compound & case & functional & remark & net charge on that O (Bader partitioning) [e] \\
\hline
O_i in low-density a-InGaZnO4 (ρ = 5.53 g/cm³) & charge -1, with O bonded to Zn at 1.93 Å, Zn at 1.99 Å, In at 2.22 Å, In at 2.25 Å & r2SCAN & a learned potential made the glass & -1.15 \\
oxygen interstitial defect in a-In-Ga-O, In/Ga = 1/1 & q = -1, d(O–Ga) = 1.94 Å, d(O–In) = 2.05, 2.06 Å & r2SCAN & a learned potential made the glass & -1.27 \\